TiO2/SiO2 superlattice (rutile phase, (101) stacking), 2 and 1 cation planes in turn, stress-free, space group P21/c; DFT (PBEsol) (remark: not checked against measurements); lowest zone-center optical phonon frequency of the 36-atom cell without LO-TO splitting 119 cm-1; maximum zone-center optical frequency ω_max for the 36-atom cell excluding LO-TO splitting 829 cm-1
Ruddlesden-Popper Sr3Hf2O7, (001) film at +2% biaxial strain, space group Cmc21; DFT (PBEsol) (remark: not checked against measurements); lowest zone-center optical phonon frequency of the 24-atom cell without LO-TO splitting 65 cm-1; maximum zone-center optical frequency ω_max for the 24-atom cell excluding LO-TO splitting 768 cm-1
anatase-type TiO2 containing 1 oxygen vacancy and 2 Ti-site Y for every 16 formula units, lowest arrangement found, stress-free, space group P1; DFT (PBEsol) (remark: not checked against measurements; the anatase cell is probably only metastable); lowest zone-center optical phonon frequency of the 47-atom cell without LO-TO splitting 58 cm-1; maximum zone-center optical frequency ω_max for the 47-atom cell excluding LO-TO splitting 861 cm-1
Ti-site co-substituted SrTiO3 perovskite (1 Mg + 2 Ta, 8-f.u. cell), lowest arrangement found, stress-free, space group P1; DFT (PBEsol) (remark: not checked against measurements; its symmetry isn't settled); lowest zone-center optical phonon frequency of the 40-atom cell without LO-TO splitting 26 cm-1; maximum zone-center optical frequency ω_max for the 40-atom cell excluding LO-TO splitting 844 cm-1
Ruddlesden-Popper Sr3Ti2O7 with 2 K for Sr and 2 Ta for Ti in 2 formula units, lowest arrangement found, stress-free, space group C2; DFT (PBEsol) (remark: not checked against measurements); lowest zone-center optical phonon frequency of the 24-atom cell without LO-TO splitting 29 cm-1; maximum zone-center optical frequency ω_max for the 24-atom cell excluding LO-TO splitting 854 cm-1
rutile TiO2, (110) film strained 25% of the way to the lattice of MoO2, space group Imma; DFT (PBEsol) (remark: not checked against measurements); lowest zone-center optical phonon frequency of the 24-atom cell without LO-TO splitting 37 cm-1; maximum zone-center optical frequency ω_max for the 24-atom cell excluding LO-TO splitting 793 cm-1
anatase-type TiO2 with Ti-site co-doping by 2 Al and 1 Mo per 8 formula units, lowest arrangement found, stress-free, space group Cm; DFT (PBEsol) (remark: not checked against measurements); lowest zone-center optical phonon frequency of the 24-atom cell without LO-TO splitting 74 cm-1; maximum zone-center optical frequency ω_max for the 24-atom cell excluding LO-TO splitting 848 cm-1
rutile TiO2 supercell (8 formula units) containing 1 oxygen vacancy and 2 Al substituting for Ti, lowest arrangement found, (110) film strained 50% of the way to the lattice of RuO2, space group Cm; DFT (PBEsol) (remark: not checked against measurements); lowest zone-center optical phonon frequency of the 23-atom cell without LO-TO splitting 71 cm-1; maximum zone-center optical frequency ω_max for the 23-atom cell excluding LO-TO splitting 842 cm-1
perovskite polymorph of SrZrO3, (111) film at +2% biaxial strain, space group P21/c; DFT (PBEsol) (remark: not checked against measurements); lowest zone-center optical phonon frequency of the 20-atom cell without LO-TO splitting 90 cm-1; maximum zone-center optical frequency ω_max for the 20-atom cell excluding LO-TO splitting 754 cm-1
TiO2 with a rutile-type crystal structure, (100) film clamped to the lattice of IrO2, space group Pnn2; DFT (PBEsol) (remark: not checked against measurements); lowest zone-center optical phonon frequency of the 24-atom cell without LO-TO splitting 70 cm-1; maximum zone-center optical frequency ω_max for the 24-atom cell excluding LO-TO splitting 842 cm-1
Zr-doped anatase TiO2 (1 Zr replacing Ti per 8 f.u.), (101) film at 0% biaxial strain, space group P-42m; DFT (PBEsol) (remark: not checked against measurements); lowest zone-center optical phonon frequency of the 24-atom cell without LO-TO splitting 56 cm-1; maximum zone-center optical frequency ω_max for the 24-atom cell excluding LO-TO splitting 830 cm-1
Sr5Ti4O13 in the Ruddlesden-Popper structure, (001) film at +1% biaxial strain, space group Cmc21; DFT (PBEsol) (remark: not checked against measurements; its symmetry isn't settled); lowest zone-center optical phonon frequency of the 44-atom cell without LO-TO splitting 20 cm-1; maximum zone-center optical frequency ω_max for the 44-atom cell excluding LO-TO splitting 811 cm-1
perovskite polymorph of PbTiO3, (001) film at 0% biaxial strain, space group Amm2; DFT (PBEsol) (remark: not checked against measurements); lowest zone-center optical phonon frequency of the 20-atom cell without LO-TO splitting 31 cm-1; maximum zone-center optical frequency ω_max for the 20-atom cell excluding LO-TO splitting 794 cm-1
La/Al co-doped SrTiO3 perovskite (1 La replacing Sr and 1 Al replacing Ti per 4 f.u.), lowest arrangement found, (001) film clamped to the lattice of SrRuO3, space group P1; DFT (PBEsol) (remark: not checked against measurements; for one orientation of the dopants); lowest zone-center optical phonon frequency of the 20-atom cell without LO-TO splitting 30 cm-1; maximum zone-center optical frequency ω_max for the 20-atom cell excluding LO-TO splitting 803 cm-1
TiO2/SnO2 superlattice (rutile phase, (101) stacking), 1 and 1 cation planes in turn, stress-free, space group Pc; DFT (PBEsol) (remark: not checked against measurements); lowest zone-center optical phonon frequency of the 24-atom cell without LO-TO splitting 108 cm-1; maximum zone-center optical frequency ω_max for the 24-atom cell excluding LO-TO splitting 765 cm-1
perovskite SrTiO3:Ba (3 Ba_Sr per 4 f.u.), lowest arrangement found, (001) film at +1% biaxial strain, space group Pmm2; DFT (PBEsol) (remark: not checked against measurements; for one orientation of the dopants); lowest zone-center optical phonon frequency of the 20-atom cell without LO-TO splitting 77 cm-1; maximum zone-center optical frequency ω_max for the 20-atom cell excluding LO-TO splitting 779 cm-1